First-principles data

Ti₄CuZn in P4/mmm was studied in DFT-PBEsol, where its electronic density of states near the Fermi level (within about 0.2 eV) equals 0.893 states/eV per atom, its shear modulus (VRH average) equals 45.54 GPa, its VRH-averaged elastic modulus E equals 122.2 GPa, its elastic modulus C11 equals 192.9 GPa, its elastic modulus C12 equals 64.87 GPa and its elastic modulus C13 equals 124.4 GPa.